3-layer stack of WSi2N4 in AbBcBbA BcCaCcB CaAbAaC stacking, sites lettered from the bottom, anions in capitals | optB86b-vdW (remark: not checked against measurements; this method probably binds layers somewhat too strongly) | binding energy per pair of adjacent layers 27.48 meV Å⁻²
bilayer of α-In2Se3-type In2Te3 (fourfold side up) on α-In2Se3-type In2Te3 (fourfold side down) sliding from AbBcA BcAaB to AbBcA CaBbC stacking, sites lettered from the bottom, anions in capitals | LDA (remark: not checked against measurements; a layer's own planes slip at some shifts, so it may keep its form only by symmetry; the LDA lacks long-range dispersion) | interlayer binding energy (in AbBcA BcAaB stacking) 16.17 meV/Å²
an antiparallel bilayer of GaSe-type AlSe on ZrS2 sliding from AbC AccA to AbC BaaB stacking, sites lettered from the bottom, anions in capitals, strained to a common lattice | optB86b-vdW (remark: not checked against measurements; sensitive to the choice of valence shells) | interlayer binding energy (in AbC AccA stacking) 20.65 meV/Å² | sliding energy barrier per cell from AbC AccA stacking 20.35 meV per unit cell | sliding energy barrier per unit area out of AbC AccA stacking 1.715 meV Å⁻² | sliding barrier per unit cell out of AbC BaaB stacking 6.00 meV per unit cell | maximum interlayer shear stress for sliding out of AbC AccA stacking 341 MPa
5-layer stack of WSe2 in AbA BcB CbC BaB AcA stacking, sites lettered from the bottom, anions in capitals | optB86b-vdW (remark: not checked against measurements; sensitive to the choice of valence shells) | binding energy per pair of adjacent layers 24.98 meV Å⁻²
5-layer MoS2 in the AbA CaC AbA BaB AcA stacking sequence, sites lettered from the bottom, anions in capitals | optB86b-vdW (remark: not checked against measurements; this method probably binds layers somewhat too strongly) | binding energy per pair of adjacent layers 25.25 meV Å⁻²
4-layer stack of MoSi2N4 in AbBcBbA BcCaCcB CaAbAaC BcCaCcB stacking, sites lettered from the bottom, anions in capitals | optB86b-vdW (remark: not checked against measurements; this method probably binds layers somewhat too strongly) | binding energy per pair of adjacent layers 26.88 meV Å⁻²
monolayer HfS2 on a polar monolayer of α-In2Se3-type Ga2S3, 1×1 on 1×1 cells, the polar layer strained to fit, the polar layer's dipole away from HfS2, which lies on its sixfold side | optB86b-vdW (remark: not checked against measurements; this method probably binds layers somewhat too strongly) | interlayer adhesion energy 21.43 meV Å⁻²
bilayer of GaSe-type GaInS2 (S-Ga-In-S from the bottom) on HfSe2 sliding from AbC AbbA to AbC BccB stacking, sites lettered from the bottom, anions in capitals, strained to a common lattice | optB86b-vdW (remark: not checked against measurements; sensitive to the choice of valence shells) | interlayer binding energy (in AbC AbbA stacking) 20.83 meV/Å² | E_barrier for interlayer sliding out of AbC AbbA stacking 27.01 meV per unit cell | sliding energy barrier per unit area out of AbC AbbA stacking 2.246 meV Å⁻² | interlayer sliding barrier for sliding away from AbC BccB stacking 6.74 meV per unit cell | peak interlayer shear stress (out of AbC AbbA stacking) 456 MPa
HfSSe/SnS2 heterobilayer (HfSSe on top, ordered S-Hf-Se from the bottom) under interlayer sliding from AbC AcB to AbC BaC stacking, sites lettered from the bottom, anions in capitals, strained to a common lattice | rev-vdW-DF2 (remark: not checked against measurements; sensitive to the choice of valence shells) | interlayer adhesion energy in AbC BaC stacking 17.78 meV Å⁻² | sliding barrier out of AbC BaC stacking 21.41 meV per unit cell | sliding barrier per unit area out of AbC BaC stacking 1.830 meV Å⁻² | sliding barrier out of AbC AcB stacking 8.46 meV per unit cell | ideal interlayer shear strength for sliding from AbC BaC stacking 388 MPa
bilayer of SnSSe (S-Sn-Se from the bottom) on GaSe sliding from AbbA BcA to AbbA CaB stacking, sites lettered from the bottom, anions in capitals, strained to a common lattice | rev-vdW-DF2 (remark: not checked against measurements; sensitive to the choice of valence shells) | interlayer binding energy (in AbbA BcA stacking) 16.72 meV/Å² | sliding barrier out of AbbA BcA stacking 22.05 meV per unit cell | sliding barrier per area (out of AbbA BcA stacking) 1.791 meV/Å² | sliding barrier out of AbbA CaB stacking 12.72 meV per unit cell | peak interlayer shear stress (out of AbbA BcA stacking) 373 MPa
HfSe2/CuInP2Se6 heterostructure (monolayer on polar monolayer), √3×√3 on 1×1 cells, rotated by 30°, the polar layer strained to fit, the polar layer's dipole away from HfSe2, which lies on its side without the Cu | optB86b-vdW (remark: not checked against measurements; sensitive to the choice of valence shells) | interlayer adhesion energy 21.72 meV Å⁻² | interlayer distance between facing atomic planes 3.090 angstrom
GaSe-like InS monolayer supported on a polar α-In2Se3-like In2S3 monolayer, 1×1 on 1×1 cells, the polar layer strained to fit, the polar layer's dipole away from GaSe-type InS, which lies on its sixfold side | rev-vdW-DF2 (remark: not checked against measurements; this method probably binds layers somewhat too strongly) | interlayer adhesion energy 16.62 meV Å⁻²
monolayer PtSe2 on a polar monolayer of α-In2Se3-type Al2Se3, 1×1 on 1×1 cells, the polar layer strained to fit, the polar layer's dipole towards PtSe2, which lies on its fourfold side | optB86b-vdW (remark: not checked against measurements; sensitive to the choice of valence shells) | interlayer adhesion energy 20.60 meV Å⁻² | interlayer distance between facing atomic planes 3.150 angstrom
a bilayer of WSiGeN4 (N-Ge-N-W-N-Si-N from the bottom) on WSi2N4 sliding from AbBcBbA BaAcAaB to AbBcBbA CbBaBbC stacking, sites lettered from the bottom, anions in capitals, strained to a common lattice | optB86b-vdW (remark: not checked against measurements; this method probably binds layers somewhat too strongly) | interlayer binding energy (in AbBcBbA BaAcAaB stacking) 28.98 meV/Å² | sliding barrier (out of AbBcBbA BaAcAaB stacking) 36.79 meV per unit cell | sliding barrier per area (out of AbBcBbA BaAcAaB stacking) 4.942 meV/Å² | sliding barrier (out of AbBcBbA CbBaBbC stacking) 1.08 meV per unit cell
2D heterojunction of monolayer PtS2 and polar α-In2Se3-structured monolayer Al2Te3, 2×2 on √3×√3 cells, rotated by 30°, the polar layer strained to fit, the polar layer's dipole away from PtS2, which lies on its sixfold side | r2SCAN+rVV10 (remark: not checked against measurements) | interlayer adhesion energy 13.87 meV Å⁻² | interlayer distance between facing atomic planes 3.550 angstrom | electrostatic potential jump across the slab, top minus bottom vacuum -1.595 V | electron transfer to PtS2 from the polar layer 4.79 ×10¹² cm⁻²
MoSSe bilayer undergoing AbA BcB → AbA CaC interlayer sliding, layers S-Mo-Se (lower) and Se-Mo-S (upper) counted from the bottom, at +4% biaxial strain, sites lettered from the bottom, anions in capitals | rev-vdW-DF2 (remark: not checked against measurements; sensitive to the choice of valence shells) | interlayer adhesion energy 21.86 meV Å⁻² | sliding barrier ΔE 18.50 meV per unit cell | barrier height per unit area along the sliding path 1.896 meV Å⁻² | maximum interfacial shear stress between the sliding layers 495 MPa
van der Waals heterobilayer of MgCl2 on GaS, antiparallel, sliding AbbA BaC → AbbA CbA, sites lettered from the bottom, anions in capitals, strained to a common lattice | optB86b-vdW (remark: not checked against measurements; this method probably binds layers somewhat too strongly) | interlayer binding energy (in AbbA CbA stacking) 17.18 meV/Å² | interlayer sliding barrier from the AbbA CbA stacking 11.13 meV per unit cell | sliding barrier per area (out of AbbA CbA stacking) 0.990 meV/Å² | sliding barrier out of AbbA BaC stacking 10.55 meV per unit cell
a bilayer of PtSSe (S-Pt-Se from the bottom) on SnS2 sliding from AbC AcB to AbC BaC stacking, sites lettered from the bottom, anions in capitals, strained to a common lattice | rev-vdW-DF2 (remark: not checked against measurements; sensitive to the choice of valence shells) | interlayer adhesion energy in AbC BaC stacking 18.82 meV Å⁻² | sliding barrier out of AbC BaC stacking 22.37 meV per unit cell | sliding barrier per unit area out of AbC BaC stacking 1.938 meV Å⁻² | sliding barrier out of AbC AcB stacking 16.76 meV per unit cell | ideal interlayer shear strength for sliding from AbC BaC stacking 482 MPa
stack of MoSe2, WSe2 and WSe2 (bottom to top) in AbA BcB AbA stacking, sites lettered from the bottom, anions in capitals, strained to a common lattice | optB86b-vdW (remark: not checked against measurements; sensitive to the choice of valence shells) | binding energy per pair of adjacent layers 24.74 meV Å⁻²
a 6-layer stack of BN in Ab Ca Ab Bc Ca Ab stacking, sites lettered from the bottom, anions in capitals | rev-vdW-DF2 (remark: not checked against measurements; this method probably binds layers somewhat too strongly) | binding energy per pair of adjacent layers 21.42 meV Å⁻²
monolayer GaSe on a polar monolayer of CuBiP2Se6, √3×√3 on 1×1 cells, rotated by 30°, the polar layer strained to fit, the polar layer's dipole away from GaSe, which lies on its side without the Cu | optB86b-vdW (remark: not checked against measurements; sensitive to the choice of valence shells) | interlayer adhesion energy 19.47 meV Å⁻² | interlayer distance between facing atomic planes 3.190 angstrom
4-layer GaS stack with AbbA BaaB AbbA BaaB stacking, sites lettered from the bottom, anions in capitals | r2SCAN+rVV10 (remark: not checked against measurements) | binding energy per pair of adjacent layers 15.62 meV Å⁻² | electrostatic potential step Δφ across the slab (vacuum above minus below) 0.0 mV | out-of-plane dipole moment per unit area P_2D (positive upward) 0.000 pC/m